Computed values

CH3CHC adsorbed on Al-terminated Al3Ti(110) was studied in rev-vdW-DF2 (remark: this method missed its lab check), where its energy of formation from CH4(g) and H2(g) equals 2.85 eV.